Task: estimate the r2SCAN result for Cu4La11Si6 (space group C2/m).
Answer: magnetisation μ0M 0.011 T and spin polarisation at the Fermi level 18 %